DFT results

In the lab, InS (Pnnm) shows a density of 5.18 g/cm³. According to r2SCAN, InS (space group P31m, trigonal) has a ρ_calc of 4.72 g cm⁻³, an energy relative to the most stable decomposition products of 111 meV atom⁻¹ and a cohesive energy Ec of 3.27 eV per atom.
According to r2SCAN+U, ScCm7Mo6O30 (space group P1, triclinic) has a ρ_calc of 8.37 g cm⁻³ and an energy relative to the most stable decomposition products of 52 meV atom⁻¹.
At the r2SCAN level, Be4B6O12S (space group R3c, rhombohedral) shows a ρ_calc of 2.98 g cm⁻³, an energy relative to the most stable decomposition products of 106 meV atom⁻¹ and a cohesive energy Ec of 6.40 eV per atom.
According to r2SCAN+U, V2P2O7 (space group P2_1/c, monoclinic) has a ρ_calc of 3.75 g cm⁻³ and an energy relative to the most stable decomposition products of 16 meV atom⁻¹.
When SeO2 (selenolite, tetragonal, P42/mbc) is measured, the density is 4.161 g/cm³ (299 K, X-ray diffraction). According to r2SCAN+rVV10, SeO2 (space group P41212) has a ρ_calc of 4.41 g cm⁻³, an energy relative to the most stable decomposition products of 53 meV atom⁻¹ and a cohesive energy Ec of 3.50 eV per atom.
At the r2SCAN level, Sn3Ir2Rh (space group Pnma, orthorhombic) shows a ρ_calc of 12.16 g cm⁻³, an energy relative to the most stable decomposition products of 3 meV atom⁻¹, a cohesive energy Ec of 5.24 eV per atom and a total density of states (TDOS) at EF of 0.37 per eV per atom.
At the r2SCAN level, TaCu2AgSe4 (space group P-42m, tetragonal) shows a ρ_calc of 6.08 g cm⁻³, an energy relative to the most stable decomposition products of -7 meV atom⁻¹ and a cohesive energy Ec of 4.16 eV per atom.
According to r2SCAN, Be2VTi5B10 (space group Amm2, orthorhombic) has a ρ_calc of 4.41 g cm⁻³, an energy relative to the most stable decomposition products of 48 meV atom⁻¹, a cohesive energy Ec of 6.33 eV per atom and a total density of states (TDOS) at EF of 0.17 per eV per atom.
At the r2SCAN level, CuB6Se2 (space group C2/c, monoclinic) shows a ρ_calc of 4.22 g cm⁻³, an energy relative to the most stable decomposition products of 10 meV atom⁻¹ and a cohesive energy Ec of 5.33 eV per atom.
According to r2SCAN, Be4IrEr (space group F-43m, cubic) has a ρ_calc of 9.38 g cm⁻³ and an energy relative to the most stable decomposition products of 18 meV atom⁻¹.
At the r2SCAN+U level, TiGa2Co2O8 (space group C2/m, monoclinic) shows a ρ_calc of 5.28 g cm⁻³ and an energy relative to the most stable decomposition products of 48 meV atom⁻¹.
At the HSE06 level, AuPd2Zn4AgO8 (space group Pmmm, orthorhombic) shows a ρ_calc of 7.34 g cm⁻³ and an energy relative to the most stable decomposition products of 41 meV atom⁻¹.
At the r2SCAN+U level, MgCu3O4 (space group P4_2/m, tetragonal) shows a ρ_calc of 5.74 g cm⁻³ and an energy relative to the most stable decomposition products of 95 meV atom⁻¹.
At the r2SCAN+rVV10 level, BiPbTeI3 (space group P-4m2, tetragonal) shows a ρ_calc of 6.19 g cm⁻³, an energy relative to the most stable decomposition products of 12 meV atom⁻¹ and a cohesive energy Ec of 2.65 eV per atom.
At the r2SCAN level, Ru3Ag2Te7 (space group Pmn2_1, orthorhombic) shows a ρ_calc of 8.36 g cm⁻³, an energy relative to the most stable decomposition products of 77 meV atom⁻¹, a cohesive energy Ec of 3.62 eV per atom and a total density of states (TDOS) at EF of 0.08 per eV per atom.
At the r2SCAN+rVV10 level, Sc2SbTe (space group P4/mmm, tetragonal) shows a ρ_calc of 5.61 g cm⁻³, an energy relative to the most stable decomposition products of 40 meV atom⁻¹, a cohesive energy Ec of 4.68 eV per atom and a total density of states (TDOS) at EF of 0.47 per eV per atom.